First-principles data

Task: estimate the r2SCAN result for Mg3La2LuN3O3 [C2/m, No. 12].
Answer: electron effective mass 0.35 m0

Task: estimate the HSE06 result for KAsH4 [C2, No. 5].
Answer: electron effective mass 0.55 m0

Q: What does LAK give for In2ZrBr6 [R-3, No. 148]?
A: The electron effective mass is 1.85 m0.

Q: What does HSE03 give for C6H6TlIO2 [P-1] (on the lattice of C6H6AlIO2)?
A: The electron effective mass is 0.93 m0.

Q: What does HLE16 give for HgB2C8N8 [P-3m1]?
A: The electron effective mass is 1.67 m0.

Task: estimate the r2SCAN result for Al6S2OSe6 [Imm2, No. 44] (remark: doubtful).
Answer: electron effective mass 0.27 m0

Q: What does rev-vdW-DF2 give for CdPO2F [P21/m, No. 11]?
A: The electron effective mass is 1.52 m0.

Q: What does r2SCAN give for CaC4O4 [I41/amd] (+0.8% uniaxial strain along [100])?
A: The electron effective mass is 2.10 m0.

Q: What does AM05 give for InAlO3 [R3c, No. 161]?
A: The electron effective mass is 0.28 m0.

Q: What does LDA give for C16H8N2 [P-1, No. 2]?
A: The electron effective mass is 2.27 m0.

Q: What does mBJ give for Rb3TcO4 [I-42m, No. 121]?
A: The electron effective mass is 3.28 m0.

Task: estimate the PBEsol result for HfSn5N8 [R-3m, No. 166].
Answer: electron effective mass 0.12 m0

Q: What does HSE06 give for BeZn2Se2Te [P3m1, No. 156]?
A: The electron effective mass is 0.16 m0.

Task: estimate the SCAN result for W3Se2Te4 [P3m1, No. 156] (under uniaxial strain of +1.6% in the [1-100] direction) (remark: doubtful: the gap is so narrow that the bands may be inverted).
Answer: electron effective mass 0.40 m0

Q: What does PBEsol give for Al6Si5 [R-3c, No. 167] (at 5 gigapascals)?
A: The electron effective mass is 0.22 m0.

Task: estimate the rev-vdW-DF2 result for carbon diselenide [P42/mnm, No. 136] (remark: doubtful).
Answer: electron effective mass 1.02 m0